La4Ce3YN8 (space group R-3m); r2SCAN meta-GGA; Ce local moment: 0.44 Bohr magnetons
ScMg5 (space group P4/mmm); r2SCAN meta-GGA; Sc local moment: 0.43 Bohr magnetons
K2LaPuSe4 (space group P2/m); r²SCAN+rVV10; Pu local moment: 4.84 Bohr magnetons
NaCuCrS3 (space group P21/m); r2SCAN meta-GGA; Cu local moment: -0.16 Bohr magnetons; Cr local moment: 2.66 Bohr magnetons
Li3Pu2Br8 (space group P-1, #2); r²SCAN+rVV10; Pu local moment: 5.17 Bohr magnetons
K2UCl6 (space group P-1, #2); r²SCAN+U; U local moment: 1.88 Bohr magnetons
Mg30ZnFeO32 (space group P4/mmm, #123); r²SCAN+U; Fe local moment: 3.42 Bohr magnetons
Cs2EuF5 (space group C2/m, #12); r2SCAN meta-GGA; Eu local moment: 5.86 Bohr magnetons
Ba5CaMg3 (space group P63/mcm, #193); r2SCAN meta-GGA; Ca local moment: 0.05 Bohr magnetons
rhombohedral LaNiO3; r²SCAN+U; O local moment: -0.08 Bohr magnetons
Ti2VIr2CuAl2 (space group P-4m2, #115); r2SCAN meta-GGA; Ti local moment: -0.05 Bohr magnetons; V local moment: 2.00 Bohr magnetons; Cu local moment: -0.07 Bohr magnetons
Sc3AgN (space group P4/mbm, #127); r2SCAN meta-GGA; Ag local moment: 0.06 Bohr magnetons
Cr5MnSi2 (space group P-4m2); r2SCAN meta-GGA; Mn local moment: 2.00 Bohr magnetons
MnPdAs (space group Pnma, #62); r2SCAN meta-GGA; Mn local moment: 4.08 Bohr magnetons; As local moment: -0.10 Bohr magnetons
K2U2VSe6 (space group C2/m, #12); r²SCAN+rVV10; U local moment: 2.13 Bohr magnetons; V local moment: 2.36 Bohr magnetons
Ba4IrAu (space group C2/c, #15); r²SCAN+rVV10; Ir local moment: 0.03 Bohr magnetons
C14 TiZn2; r2SCAN meta-GGA; Ti local moment: 1.09 Bohr magnetons
Fe5B2P (space group I4/mcm, #140); r2SCAN meta-GGA; B local moment: -0.09 Bohr magnetons; P local moment: -0.05 Bohr magnetons
Mn2CrS6 (space group C2/m, #12); r²SCAN+rVV10; Mn local moment: 3.01 Bohr magnetons; Cr local moment: 2.56 Bohr magnetons
LiYbNb2O6F (space group I-4m2); r2SCAN meta-GGA; Yb local moment: 0.31 Bohr magnetons
TiMnFe4 (space group F-43m, #216); r2SCAN meta-GGA; Ti local moment: -1.21 Bohr magnetons; Mn local moment: 3.64 Bohr magnetons; Fe local moment: 2.46 Bohr magnetons
LaSc2Co (space group P4/mmm, #123); r2SCAN meta-GGA; La local moment: -0.10 Bohr magnetons; Sc local moment: -0.20 Bohr magnetons; Co local moment: 1.38 Bohr magnetons
Ba8La (space group I4/mmm, #139); r2SCAN meta-GGA; La local moment: 0.63 Bohr magnetons
Ni4AmO8 (space group C2/m, #12); r²SCAN+U; Am local moment: 4.83 Bohr magnetons